{"formula": "interstitial H near the interface of SiO2 on the polar faces of 4H-SiC", "case": "0.6 Å into the amorphous SiO2 from interface 1, the Si face, (0001), of 4H-SiC against SiO2, bonded to 1 Si at charge +1, bonded to 1 Si at charge -1", "xc": "HISS", "remark": "one site in one model; shallow levels aren't counted", "stable charge with the Fermi level at the VBM of 4H-SiC [e]": 1, "stable charge with the Fermi level at the CBM of 4H-SiC [e]": -1}